Task: estimate the GGA-PBEsol result for an isolated sheet of Sb2SeTe2 (both in-plane lattice constants changed by +2.25%).
Answer: electron effective mass 0.09 m_e

Task: estimate the HSE06@PBE result for hexagonal CdZn2O3 (No. 186).
Answer: calculated smallest direct gap 1.646 eV

Q: What does rigid-ion Morse (force field) give for orthorhombic SrCaTi2O6 (No. 63) (-0.75% (010) biaxial strain)?
A: The energy relative to the unstrained cell is 1.025 meV/atom and the mean in-plane stress, positive in tension is -1.873 GPa.

Q: What does r²SCAN give for In3GaP4 (I-42m)?
A: The density is 5.572 g/cm³, the mean distance to the nearest neighbour is 2.526 Å, the lattice constant a is 6.845 Å, the lattice constant c is 6.845 Å and the mean distance from the P site to its 2 nearest neighbours is 2.585 Å.

Q: What does HSE give for rhombohedral InAlZnO4 (No. 160)?
A: The calculated band gap is 3.4 eV.

Q: What does GGA-PBEsol give for orthorhombic Mg5SSe2Te2 (No. 44)?
A: The formation energy is -1.1 eV/atom.

Task: estimate the PET-OMAD-S+D3(BJ) (machine-learned potential) result for trigonal InGa3Se4 (No. 156).
Answer: formation energy -0.5 eV/atom

Q: What does GGA-PBEsol give for orthorhombic Ag2CuSn (No. 31) (-0.8% (100) biaxial strain)?
A: The lattice constant a is 4.647 Å, the lattice constant b is 4.936 Å, the lattice constant c is 5.811 Å, the density is 9.916 g/cm³, the mean distance to the nearest neighbour is 2.799 Å and the shortest distance from Cu to its first shell of neighbours is 2.831 Å.

Task: estimate the GGA-PBEsol result for trigonal Cu2CdSnO4 (No. 164) (uniaxial strain ε = -3% along [1-100]).
Answer: mean transverse strain 0.847 %

Task: estimate the LDA result for orthorhombic CuAl5 (No. 59) (3 GPa).
Answer: density of states within about 0.4 eV of the Fermi level 0.390 states/eV per atom

Task: estimate the AM05 result for orthorhombic NaScBi2As2 (No. 25).
Answer: volume 25 Å³/atom

Task: estimate the rVV10 result for GeBi2Ga2Se7 (P-3m1).
Answer: formation energy -0.3 eV/atom

Q: What does PET-OMAD-S (machine-learned potential) give for beta-CoGa (ε = -3.6% along [110], all other strain components zero)?
A: The energy relative to the unstrained cell is 15.21 meV/atom and the uniaxial stress, positive in tension is -12.42 GPa.

Task: estimate the PET-OMat-S (machine-learned potential) result for orthorhombic InGa3As3Sb (No. 25).
Answer: lowest optical phonon at the zone centre (negative if imaginary) 44.74 cm⁻¹

Q: What does GGA-PBE give for rhombohedral TiSn3S7Te (No. 160) (ε_biax = +1.5% in the (0001) plane, all other strains zero)?
A: The mean distance to the nearest neighbour is 2.560 Å, the shortest distance from Te to its first shell of neighbours is 2.938 Å and the longest distance from Te to its first shell of neighbours is 2.938 Å.

Task: estimate the GGA-PBE result for orthorhombic Ni4Zr2Si4Ge (No. 72).
Answer: formation energy -0.5 eV/atom

Task: estimate the WC result for MgAg2 (Immm) (-0.75% uniaxial strain along [001]).
Answer: calculated band gap 0.0 eV

Q: What does GGA-PBE give for In6AlBN2P6 (Imm2) (+0.75% uniaxial strain along [010])?
A: The energy relative to the unstrained cell is 0.385 meV/atom and the uniaxial stress, positive in tension is 0.801 GPa.

Task: estimate the RPBE result for monoclinic Co8Si3Ge (No. 6) (+1.5% (001) biaxial strain).
Answer: magnetic moment 0.3 μB/atom

Q: What does GGA-PBEsol give for SrHfO3 (Imma) (-0.5% uniaxial strain along [100]) (remark: without LO-TO splitting)?
A: The highest zone-center phonon is 823 cm-1.

Task: estimate the GGA-PBE result for monoclinic Zr2TiSnS8 (No. 12) (+2.4% (100) biaxial strain).
Answer: lattice constant a 12.33 Å, lattice constant b 7.582 Å, lattice constant c 7.461 Å, density 3.500 g/cm³, mean distance to the nearest neighbour 2.516 Å and shortest distance from Ti to its first shell of neighbours 2.467 Å

Task: estimate the LAK result for MoAs2 (Pa-3) (remark: doubtful: it includes the strain energy of another functional's geometry).
Answer: formation energy 0.2 eV/atom

Task: estimate the HSE06@PBE result for MgCdZn2O4 (Amm2) (+2.4% biaxial strain in the (001) plane).
Answer: calculated smallest direct gap 2.226 eV

Task: estimate the optB88-vdW result for orthorhombic Sn2NF (No. 31).
Answer: volume 20 Å³/atom